Calculated properties

v2-sregTM gives a neutral Ge interstitial in SnGe3C2 (space group P3m1) (24-atom cell) a density of electronic states g(E) within roughly 0.4 eV on either side of the Fermi level of 0.151 states/eV per atom.
rVV10 predicts that the neutral Ti vacancy (V_Ti) (site 1 of 2) in trigonal TaTi2Sn2Se10 (space group P3m1) (45-site supercell) has a density of electronic states g(E) within roughly 0.4 eV on either side of the Fermi level of 0.337 states/eV per atom.